First-principles data

HfGeO₄ (space group P-4m2) by SevenNet-l3i5 (machine-learned potential) -> lowest optical-branch frequency at the BZ center (negative for an imaginary mode) -76.11 cm-1
NaAu2 (space group Fd-3m), -0.5% biaxial strain in the (001) plane by PBEsol -> lowest optical-branch frequency at the BZ center (negative for an imaginary mode) 51.62 cm-1
PbSrPt₂O₆ (space group P-6m2) by PBEsol -> lowest optical-branch frequency at the BZ center (negative for an imaginary mode) -68.26 cm-1
Li2AgIn (space group F-43m) by PET-OMat-S (machine-learned potential) -> lowest optical-branch frequency at the BZ center (negative for an imaginary mode) 116.1 cm-1
CoTa₂ (space group Fm-3m) by EAM (force field) -> lowest optical-branch frequency at the BZ center (negative for an imaginary mode) 130.3 cm-1
CdAl2Te4 (space group Fd-3m) by MACE-MPA-0+D3(BJ) (machine-learned potential) -> lowest optical-branch frequency at the BZ center (negative for an imaginary mode) 40.11 cm-1
CdZn3SO3 (space group Pm), +1.5% biaxial strain in the (001) plane by PET-OMat-S (machine-learned potential) -> lowest optical-branch frequency at the BZ center (negative for an imaginary mode) 40.79 cm-1
GaSbSTe₂ (space group R3m) by PBE+D3(BJ) -> lowest optical-branch frequency at the BZ center (negative for an imaginary mode) 30.63 cm-1
Zn₂HfZrO₆ (space group Fm-3m) by SevenNet-l3i5 (machine-learned potential) -> lowest optical-branch frequency at the BZ center (negative for an imaginary mode) -284.9 cm-1
Al3PAs2 (space group Imm2) by PBEsol -> lowest optical-branch frequency at the BZ center (negative for an imaginary mode) 91.88 cm-1, direction-averaged optical dielectric constant 9.140, static refractive index n(0) averaged over directions 3.023
CuGaSeTe (space group I2₁2₁2₁) by LDA -> lowest optical-branch frequency at the BZ center (negative for an imaginary mode) 59.23 cm-1
ordered CdSe₀.₅Te₀.₅ (space group P-4m2) by PET-MAD-S 1.6 (machine-learned potential) -> lowest optical-branch frequency at the BZ center (negative for an imaginary mode) 37.96 cm-1
PbGe₂SiO₈ (space group Pmmm) by PBE (remark: doubtful) -> lowest optical-branch frequency at the BZ center (negative for an imaginary mode) -87.86 cm-1
Ni₂ZnC (space group Fm-3m) by PET-OMat-S (machine-learned potential) -> lowest optical-branch frequency at the BZ center (negative for an imaginary mode) -282.2 cm-1
HfO2 (space group P42/nmc) by LDA -> lowest optical-branch frequency at the BZ center (negative for an imaginary mode) 109.3 cm-1, direction-averaged optical dielectric constant 5.170, static refractive index n(0) averaged over directions 2.274; vs observed: HfO2 (phase not stated): electronic permittivity = 4 (refractive index squared), refractive index = 1.95 (infrared)
ordered Si₀.₅Ge₀.₅ (space group Pmm2) by PBE -> lowest optical-branch frequency at the BZ center (negative for an imaginary mode) 76.93 cm-1
Bi (space group P4/nmm), at 1.5 GPa by PET-OMat-S (machine-learned potential) -> lowest optical-branch frequency at the BZ center (negative for an imaginary mode) 20.86 cm-1
Pb₂ZrNbO₆ (space group Fm-3m) by MACE-MPA-0 (machine-learned potential) -> lowest optical-branch frequency at the BZ center (negative for an imaginary mode) -132.6 cm-1
Cs₂SiF₆ (space group Fm-3m), uniaxially strained by -2% along [111] by PBEsol -> lowest optical-branch frequency at the BZ center (negative for an imaginary mode) 60.29 cm-1, direction-averaged optical dielectric constant 2.062, static refractive index n(0) averaged over directions 1.436, birefringence Δn (ne − no) 0.000; vs observed: unstrained Cs2SiF6 (cubic, Fm-3m): refractive index = 1.391 (at 589 nm)
ordered Sn₀.₅Si₀.₅O₂ (space group Cmmm), +1.6% strain along the [100] axis, no transverse cell relaxation by PBEsol -> lowest optical-branch frequency at the BZ center (negative for an imaginary mode) 149.1 cm-1, direction-averaged optical dielectric constant 4.148
LaPt₂GeSi (space group Pmm2) by PET-OMat-S (machine-learned potential) -> lowest optical-branch frequency at the BZ center (negative for an imaginary mode) 44.69 cm-1
FeZnO2 (space group P-6m2) by MACE-MPA-0 (machine-learned potential) (remark: not the ground state) -> lowest optical-branch frequency at the BZ center (negative for an imaginary mode) 125.3 cm-1
ZrN (space group P6₃/mmc), +1.5% (0001) biaxial strain by PBEsol -> lowest optical-branch frequency at the BZ center (negative for an imaginary mode) 173.6 cm-1
Zr2CN (space group P4/mmm), +2.25% uniaxial strain along [100] by LDA -> lowest optical-branch frequency at the BZ center (negative for an imaginary mode) 214.2 cm-1